Computed values

Within MACE-MPA-0 (machine-learned potential), MnFe2 in Immm, orthorhombic (remark: not the ground state) is found to have a Voigt–Reuss–Hill shear modulus of 89.47 GPa, a modulus of elasticity (Hill average) of 217.6 GPa, a Poisson's ratio (Voigt–Reuss–Hill average) of 0.216, an isotropic aggregate V_P of 5.344 km s⁻¹, a polycrystalline shear wave velocity of 3.216 km s⁻¹ and a Debye temperature derived from elastic moduli of 481.1 K.
Within LDA, filled beta-cristobalite-type TaCsN2 in Fd-3m, cubic is found to have a Voigt–Reuss–Hill shear modulus of 31.85 GPa, a modulus of elasticity (Hill average) of 87.46 GPa, a C11 of 141.7 GPa, a C12 of 101.3 GPa and a C44 of 43.23 GPa.
ScSiTe3 in P-31m, trigonal was studied in LDA, where its Voigt–Reuss–Hill shear modulus equals 18.77 GPa, its modulus of elasticity (Hill average) equals 46.42 GPa, its C11 equals 84.66 GPa, its C12 equals 20.14 GPa and its C13 equals 12.77 GPa.
InRhZrMg in F-43m, cubic was studied in SevenNet-0 (machine-learned potential), where its Voigt–Reuss–Hill shear modulus equals 14.65 GPa, its modulus of elasticity (Hill average) equals 42.30 GPa, its C11 equals 129.6 GPa, its C12 equals 121.8 GPa, its C44 equals 32.48 GPa and its Poisson's ratio (Voigt–Reuss–Hill average) equals 0.443.
Within PET-OMat-S (machine-learned potential), AuNi6Rh in P4/mmm, tetragonal is found to have a Voigt–Reuss–Hill shear modulus of 80.17 GPa, a modulus of elasticity (Hill average) of 210.9 GPa, a C11 of 259.9 GPa, a C12 of 157.0 GPa, a C13 of 156.0 GPa and a C33 of 255.5 GPa.
Within PET-MAD-S 1.6 (machine-learned potential), Zn5HgS5Se in P3m1, trigonal is found to have a Voigt–Reuss–Hill shear modulus of 27.41 GPa, a modulus of elasticity (Hill average) of 72.54 GPa, a C11 of 104.3 GPa, a C12 of 50.72 GPa, a C13 of 43.54 GPa and a C33 of 132.4 GPa.
Within MACE-MPA-0 (machine-learned potential), Mn4MoTi in F-43m, cubic is found to have a Voigt–Reuss–Hill shear modulus of 62.36 GPa, a modulus of elasticity (Hill average) of 168.6 GPa, a C11 of 262.0 GPa, a C12 of 153.4 GPa, a C44 of 68.39 GPa and a Poisson's ratio (Voigt–Reuss–Hill average) of 0.352.
Within SevenNet-l3i5 (machine-learned potential), AlRh3Pt in Imm2, orthorhombic (remark: doubtful: it relaxed to a cell whose proportions differ from the given one's by over 8%) is found to have a Voigt–Reuss–Hill shear modulus of 46.08 GPa, a modulus of elasticity (Hill average) of 129.1 GPa, a Poisson's ratio (Voigt–Reuss–Hill average) of 0.401, an isotropic aggregate V_P of 4.785 km s⁻¹, a polycrystalline shear wave velocity of 1.947 km s⁻¹ and a Debye temperature derived from elastic moduli of 269.1 K.
MgBa2As2 in Cmc21, orthorhombic was studied in PET-OMat-S (machine-learned potential), where its Voigt–Reuss–Hill shear modulus equals 20.69 GPa, its modulus of elasticity (Hill average) equals 51.55 GPa, its Poisson's ratio (Voigt–Reuss–Hill average) equals 0.246, its isotropic aggregate V_P equals 3.712 km s⁻¹, its polycrystalline shear wave velocity equals 2.155 km s⁻¹ and its Debye temperature derived from elastic moduli equals 220.9 K.
Within PET-OMAD-S (machine-learned potential), VAg2CuS3Se in Cm, monoclinic is found to have a Voigt–Reuss–Hill shear modulus of 15.39 GPa, a modulus of elasticity (Hill average) of 39.58 GPa, a Poisson's ratio (Voigt–Reuss–Hill average) of 0.286, an isotropic aggregate V_P of 3.384 km s⁻¹, a polycrystalline shear wave velocity of 1.852 km s⁻¹ and a Debye temperature derived from elastic moduli of 215.0 K.
Within r2SCAN, In2GaBP4 in I-42m (on the lattice of In2GaBAs4) is found to have a Voigt–Reuss–Hill shear modulus of 44.72 GPa, a modulus of elasticity (Hill average) of 103.1 GPa, a C11 of 93.19 GPa, a C12 of 23.13 GPa and a C13 of 27.32 GPa.
Pt5Co2Mn in Cmmm, orthorhombic was studied in SevenNet-0 (machine-learned potential), where its Voigt–Reuss–Hill shear modulus equals 49.27 GPa, its modulus of elasticity (Hill average) equals 137.2 GPa, its Poisson's ratio (Voigt–Reuss–Hill average) equals 0.392, its isotropic aggregate V_P equals 4.107 km s⁻¹, its polycrystalline shear wave velocity equals 1.729 km s⁻¹ and its Debye temperature derived from elastic moduli equals 238.9 K.
Within MACE-MPA-0+D3(BJ) (machine-learned potential), Cs2BiSbO4 in C2 (remark: doubtful: it relaxed to a cell whose proportions differ from the given one's by over 8%) is found to have a Voigt–Reuss–Hill shear modulus of 12.83 GPa, a modulus of elasticity (Hill average) of 32.87 GPa, a Poisson's ratio (Voigt–Reuss–Hill average) of 0.281, an isotropic aggregate V_P of 2.694 km s⁻¹, a polycrystalline shear wave velocity of 1.488 km s⁻¹ and a Debye temperature derived from elastic moduli of 171.9 K.
Within PBEsol, SrSb4 in P21/c is found to have a Voigt–Reuss–Hill shear modulus of 6.50 GPa, a modulus of elasticity (Hill average) of 17.93 GPa, a Poisson's ratio (Voigt–Reuss–Hill average) of 0.380, an isotropic aggregate V_P of 2.595 km s⁻¹ and a polycrystalline shear wave velocity of 1.143 km s⁻¹.
Within MACE-MPA-0 (machine-learned potential), Co6NbTa in Pmm2, orthorhombic is found to have a Voigt–Reuss–Hill shear modulus of 79.77 GPa, a modulus of elasticity (Hill average) of 213.5 GPa, a Poisson's ratio (Voigt–Reuss–Hill average) of 0.338, an isotropic aggregate V_P of 5.546 km s⁻¹, a polycrystalline shear wave velocity of 2.741 km s⁻¹ and a Debye temperature derived from elastic moduli of 397.2 K.
Sr2ZnO3 in P-3m1 (on the lattice of Ca2ZnO3) was studied in rigid-ion Morse (force field), where its Voigt–Reuss–Hill shear modulus equals 53.76 GPa, its modulus of elasticity (Hill average) equals 147.8 GPa, its C11 equals 226.5 GPa, its C12 equals 164.3 GPa, its C13 equals 179.3 GPa and its C33 equals 285.9 GPa.